Calculated properties

RPBE + transition-state theory with a kT/h prefactor gives a regular Si-O bond near the interface of SiO2 on Si(001) (0.7 Å into the amorphous SiO2 from interface 1, total charge 0, reaction: among the atoms of Si-O + HF, a step that breaks F-H and forms Si-F and O-H) (remark: one path at one site in one model; a more direct path may be much lower; the reactants have a lower arrangement; not checked against measurements) a log10 of the zero-point-corrected forward rate per second (at 125 °C) of 3.4 and a log10 of the zero-point-corrected forward rate per second (at 400 °C) of 7.5.
r2SCAN+rVV10 with HSE06 band edges gives a Ni atom occupying a Ge lattice site in cristobalite-like germanium(IV) selenide (I-42d, tetragonal) (remark: this method missed its lab check on levels) a zero phonon line (hole capture at charge -2) of 1.54 eV, a relaxation energy (hole capture at charge -2) of 0.27 eV, a mean phonon energy (hole capture at charge -2) of 21 meV, a lower bound on the Huang Rhys factor (hole capture at charge -2) of 12.6, a classical barrier to nonradiative capture (hole capture at charge -2) of 1.51 eV and an emission width at 300 K (hole capture at charge -2) of 0.29 eV.
r2SCAN ΔSCF on r2SCAN+rVV10 geometries predicts that an Al atom (bonded to 3 Cl, and to 3 Cu of the surface) of intact adsorbed Al2Cl6 on pristine copper (111) substrate (adsorbate coverage of 1.14 per nm²) (remark: its lab check passed, but had no case like this; partly dissociated, with a bond stretched by over 18%; its calibration, in a metal, may not carry over; at best metastable, as a reacted form is lower) has a core-level Al 2p3/2 binding energy (from the Fermi level, calibrated to one measured line) of 74.09 eV.
r2SCAN meta-GGA predicts that an Ir atom occupying a B lattice site in cubic boron monoarsenide (F-43m, cubic) has a Bader charge of the Ir atom (defect charge +2) of -0.34 e, a Bader charge of the Ir atom (defect charge +1) of -0.42 e, a Bader charge of the Ir atom (defect charge 0) of -0.49 e and a Bader charge of the Ir atom (defect charge -1) of -0.60 e.
HSE06 hybrid DFT predicts that a K atom occupying a Ga lattice site in ordered Ga0.125Al0.875N (Cm, monoclinic) (ordered alloy, chemical potentials referenced to the elemental phases) (remark: not checked against measurements) has a formation energy with Fermi level in mid gap of 6.73 eV, a most stable charge with Fermi level in mid gap of -2 e, a formation energy with Fermi level at valence band top (charge +2) of 6.45 eV, a formation energy with Fermi level at valence band top (charge +1) of 6.95 eV, a formation energy with Fermi level at valence band top (charge 0) of 8.12 eV and a formation energy with Fermi level at valence band top (charge -1) of 9.77 eV.
HSE06 hybrid DFT predicts that substitutional Cu on an Ga site near the amorphous Al2O3/amorphous InGaZnO4 interface (a-InGaZnO4 side, 0.5 Å from interface 2, site with 5 O nearest neighbors) (remark: one site in one model) has a net spin moment (charge state -1) of 1 μB, a length of the Cu atom's shortest bond, to O (charge state -1) of 1.878 Å, an intrinsic atomic orbital (IAO) charge of the Cu atom (charge state -1) of 1.30 e and a largest Hirshfeld spin of one atom, on Cu (charge state -1) of 0.73 μB.
r2SCAN+rVV10//rev-vdW-DF2 predicts that the reaction Ir(acac)3* → Ir(CH3C(O)CC(CH3)O)(acac)2* + H* on Ir(111) precovered with 3.7 CO per nm² (1.61 nm² cell, acac: acetylacetonate) (remark: the same calculation in rev-vdW-DF2 missed its lab check on clean surfaces' barriers) has an activation barrier from the adsorbed reactant of 0.55 eV and an energy of the transition state less that on the clean surface, both relative to the gas of 0.65 eV.
LAK on r2SCAN geometries predicts that cubic BN (F-43m) doped with Ge on 1.56% of the N sites (1.3×10²¹ cm⁻³) (periodic impurity array (q = 0), undoped r2SCAN latt. params., site sym. 3m, w/o SOC) (remark: not checked against measurements; another form is close in energy, and other methods may prefer it; one dopant per cell can't show mixed charge states) has a number of free carriers per dopant in the host's bands of 0.00.